{"formula": "Ga2Al3P3As2", "sg": "Imm2", "xc": "HSE06@PBE", "calculated smallest direct gap [eV]": 2.285}
{"formula": "layered LCO", "sg": "R-3m, rhombohedral", "xc": "GW (G0W0@PBE)", "calculated smallest direct gap [eV]": 2.098}